Computed values

ZrSi2C3 (Pmm2), neutral C vacancy (site 4 of 4), 48-atom cell, from the pure elements / SCAN (remark: doubtful: it includes the strain energy of another functional's geometry) / defect formation enthalpy ΔHf: 3.52 eV
H4FeO2Br2 (C2/m), neutral O vacancy, 36-atom cell, from the pure elements / r²SCAN+rVV10 (remark: doubtful: it includes the strain energy of another functional's geometry) / defect formation enthalpy ΔHf: 3.32 eV
TaW2Mo (Fm-3m), neutral Mo vacancy, 32-atom cell, from the pure elements / HSE06 hybrid DFT (remark: doubtful: it includes the strain energy of another functional's geometry) / defect formation enthalpy ΔHf: 5.92 eV
InGa2AlAs4 (I-4), neutral Ga on the Al site, 32-atom cell, from the pure elements / DFT-LDA (remark: doubtful: it includes the strain energy of another functional's geometry) / defect formation enthalpy ΔHf: 0.35 eV
In9Ga2Sn (Pmmm), neutral In vacancy (site 6 of 6), 24-atom cell, from the pure elements / PET-MAD-S 1.6 (machine-learned potential) (remark: doubtful: it relaxed to a cell whose proportions differ from the given one's by over 8%) / defect formation enthalpy ΔHf: 0.09 eV
Zr3AuC (Cmcm), neutral H at an interstitial site, 30-atom cell, from the pure elements / HSE06 hybrid DFT (remark: doubtful: it includes the strain energy of another functional's geometry) / defect formation enthalpy ΔHf: -0.91 eV
Cs2ScAgF6 (Fm-3m), neutral Ag on the Sc site, 40-atom cell, from the pure elements / r2SCAN meta-GGA / defect formation enthalpy ΔHf: 11.32 eV
Zr3CrAl2C2 (P3m1), neutral Zr vacancy (site 2 of 3), 32-atom cell, from the pure elements / PET-OMat-S (machine-learned potential) / defect formation enthalpy ΔHf: 4.52 eV
Ca2Rh4InGa3 (P-4m2), neutral Ga vacancy (5-fold site), 30-atom cell, from the pure elements / r2SCAN meta-GGA / defect formation enthalpy ΔHf: 2.67 eV
Sn2Ge11Si3 (Pm), neutral Si vacancy (next to 1 Ge, 1 Si and 2 Sn), 32-atom cell, from the pure elements / DFT (PBEsol) (remark: doubtful) / defect formation enthalpy ΔHf: 1.23 eV
LaZnHfAs3 (P21/m), neutral La vacancy, 24-atom cell, from the pure elements / r2SCAN meta-GGA / defect formation enthalpy ΔHf: 5.77 eV
V2CdBr6, neutral Br vacancy (next to 3 V) in a sheet, 27-atom cell, from the pure elements / r2SCAN meta-GGA (remark: not the ground state) / defect formation enthalpy ΔHf: 3.92 eV